We ran HSE06 hybrid DFT on interstitial H near the HfO2/Si(001) interface (6.9 Å into the amorphous HfO2 from interface 2, the lower (001) face of Si against HfO2, bonded to 1 O at charge +1, bonded to 2 Hf at charge -1) (remark: one site in one model) and found that its integrated spin density in charge state -1 is 0.00 Bohr magnetons, its H–Hf bond length, the shortest bond of the H atom, in charge state -1 is 1.876 Å and its IAO partial charge on H (charge state -1) is -0.28 e.
When an O atom (bonded to 1 In, 1 Ga and 1 Zn; 3.84 Å from the defect) at interstitial H (charge -1; as a hydroxyl; nearest metals Ga at 2.4 Å, Ga at 2.5 Å, Ga at 2.7 Å, In at 2.8 Å and Ga at 2.9 Å) in amorphous InGaZnO4 is calculated with HSE06 on r²SCAN geometries (remark: such values missed their lab check; a learned potential made the glass; it may ionize in a larger cell; metals trap two of the electrons, and in HSE06 such forms are almost never as stable as charge +1), the ¹⁷O quadrupolar coupling constant C_Q is 4.35 MHz.
We ran LAK on r²SCAN geometries on an O atom (bonded to 2 In and 1 Ga; to 2 In, 1 Ga and 1 Zn without the defect; 3.48 Å from the defect) at an O vacancy (charge +2; the missing O was bonded to 1 In, 1 Ga and 2 Zn; nearest metals Zn at 2.0 Å, Zn at 2.3 Å, In at 2.6 Å, Ga at 2.6 Å and In at 3.3 Å) in a-In–Ga–Zn–O with cation ratio In:Ga:Zn = 3:1:2 (remark: such values missed their lab check; a learned potential made the glass) and found that its ¹⁷O quadrupolar coupling constant C_Q is 4.74 MHz.
When the etch step F2(g) → F (on a further Si) + F (on the site's neighbour Si and the site's own Sn), with the surface's Si-Sn (the named bond) parted (the first reaction of F2 near the Sn-Si back bond of (*Si)2SnF2; once the site has reacted with 1 F2; Sn in place of the reacting Si atom) on Si(100)-2×1 with the dangling bond of every dimer atom saturated by one F (A_cell = 1.18 nm²) is calculated with RPBE//r²SCAN+rVV10 (remark: r2SCAN+rVV10 missed its lab check on barriers; another bond may react more easily; the saddle may be that of another motion), the reaction barrier measured from the adsorbed initial state is 0.07 eV, the TS energy relative to isolated reactants is 0.27 eV, the reverse barrier height is 5.31 eV and the effective barrier (largest energy rise from an earlier to a later state along the pathway) is 0.27 eV.
When Th substituting for Ir at the Σ5 (210)[001] symmetric tilt grain boundary in fcc Ir (one Th atom per 0.17 nm² of boundary, pulled along its normal at 0 K with the lateral lattice held, 30-site bicrystal 3.9 Å across at its narrowest with boundaries 13 Å apart, strain counted from the clean bicrystal's length, tension positive) is calculated with DFT (PBEsol), the stress along the loading direction at 0% strain is -29.6 GPa, the stress along the loading direction at 3% strain is -11.8 GPa, the stress along the loading direction at 6% strain is 2.2 GPa, the stress along the loading direction at 9% strain is 12.7 GPa, the stress along the loading direction at 12% strain is 19.9 GPa and the stress along the loading direction at 15% strain is 24.1 GPa.
We ran PBE0-D3(BJ)//ωB97X-D3(BJ) on the electron-induced dipolar dissociation of gaseous InCl3 into Cl⁻ and InCl2⁺ (remark: not checked against measurements) and found that its 0 K thermochemical limit for the reaction is 8.21 eV.
When Si3Ge (P-4m2) with As on 3.12% of the Ge sites (3.8×10²⁰ cm⁻³) (ordered alloy, periodic array of neutral dopants, at the undoped r2SCAN lattice, no spin-orbit coupling) is calculated with r2SCAN meta-GGA (remark: not checked against measurements), the ratio of free-electron concentration to dopant concentration is 1.
We ran DFT (PBEsol) on rutile TiO2 with 1 Ti replaced by Zn and 2 interstitial hydrogen in a supercell of 8 formula units (energetically most favorable arrangement found, stress-free monoclinic cell (Cm)) (remark: not checked against measurements) and found that its frequency of the lowest optical mode at Γ in the 26-atom cell without LO-TO splitting is 71 cm^-1 and its highest Γ-point optical phonon frequency (26-atom cell, without LO-TO splitting) is 3201 cm^-1.
When one impact of a neutral 6.8 eV Xe atom on clean Pt(111) (target at 0 K, bombarded at 30° to the normal, line of incidence 0.97 and 1.60 Å from two Pt atoms in the top surface plane, when the incident particle experiences the largest force) is calculated with r²SCAN+rVV10 on r²SCAN geometries (remark: not checked against measurements; one trajectory, not a mean), the potential energy referenced to the undisturbed surface and a distant projectile is 3.36 eV.
We ran PBEsol ΔSCF on r²SCAN+rVV10 geometries on a surface Ta atom (bonded to H and 5 N, and to Si of the adsorbate; 0.4 Å below the adsorbate-free surface's top heavy atom) beside reacted SiH3(NiPr2) (split into C6H16NSi (on N and Ta) and H (on Ta)) on uncovered, distorted (100) face of TaN in its cubic phase (0.65 nm⁻² coverage) (remark: its lab check passed, but had no case like this; the thin slab distorts; the surface is metastable, as it has a lower form; the slab is probably too thin, so it may be 0.4 eV off; other products may be lower) and found that its Ta 4f7/2 chemical shift referenced to the substrate's own Ta 4f7/2 line is -0.42 eV.
When F on O's site in alpha-quartz GeO2 (P3121) (charge 0, spin 1/2, about C1 symmetry, nucleus: F with 1 Ge at 1.74 Å, part of the defect, 2.49 Å from the atom with the most spin) is calculated with r²SCAN on HSE06 geometries (remark: this charge is never the stable one; in a test radical the isotropic part was over 25% off the all-electron value), the ¹⁹F isotropic hfc constant is 732 MHz and the axial component b of the fluorine-19 hyperfine interaction (A∥ = a_iso + 2b) is 113 MHz.
We ran DFT (PBEsol) on W (Im-3m) (in shear on (110) along [1-11], other stresses relaxed) (remark: the same calculation in r2SCAN missed its lab check) and found that its theoretical shear strength at the first true-stress peak is 18.6 GPa.
When the gas-phase dissociative electron attachment e⁻ + SnCl4(PMe3) → SnCl3(PMe3)⁻ + Cl is calculated with r²SCAN-D4//ωB97X-D3(BJ) (remark: not checked against measurements), the 0 K thermochemical limit for the reaction is 0.16 eV.
We ran transition-state theory on HSE06-D3(BJ)//r²SCAN+rVV10 on the reaction O-H* + MoCl5 → O-MoCl4* + HCl at a full inhibitor layer of butanethiol (bound by BuSH + OH* → C4H9S* + H2O; 3.0 per nm²) on m-ZrO2(-111) hydroxylated with 4.5 bridging OH nm⁻² (1.33 nm² surface unit cell, gas-phase pressure of 10 Pa) (remark: not checked against measurements; from a constrained structure, not a true saddle; with estimated vibrations) and found that its log10 of the rate constant from the adsorbed state in s⁻¹ at 400 °C is 0.6.
When COOH adsorbed on Mo(110) precovered with 2.3 (Cp) per nm² (1.75 nm² cell) is calculated with r²SCAN+rVV10//rev-vdW-DF2 (remark: the same calculation in rev-vdW-DF2 missed its lab check on clean surfaces), the E_form (ref. H2O(g), CH4(g), H2(g)) is 0.57 eV.
We ran transition-state theory on HSE06-D3(BJ)//r²SCAN+rVV10 on the reaction N-H* + Ru(tmm)(CO)3 → N-Ru(CO)3(tmm·H)* (Ru(tmm)(CO)3 = tricarbonyl(trimethylenemethane)ruthenium) at a full inhibitor layer of butyltrihydroxysilane (bound by Si(nBu)(OH)3 + NH2* → SiC4H11O3* + NH3; 3.4 per nm²) on a-Si3N4 surface bearing 4.3 NH2 groups and 4.3 NH groups per nm² (1.16 nm² surface unit cell, gas-phase pressure of 10 Pa) (remark: not checked against measurements; from a constrained structure, not a true saddle; its edge-sharing tetrahedra may be unusually reactive; one patch of a glass that a learned potential made; the final products' energy is unknown; the slab has a lower form; with estimated vibrations) and found that its common logarithm of the net per-site reaction rate in s⁻¹ at 150 °C, competition from other reactions ignored is -50.7, its common logarithm of the net per-site reaction rate in s⁻¹ at 250 °C, competition from other reactions ignored is -41.1 and its common logarithm of the net per-site reaction rate in s⁻¹ at 350 °C, competition from other reactions ignored is -34.5.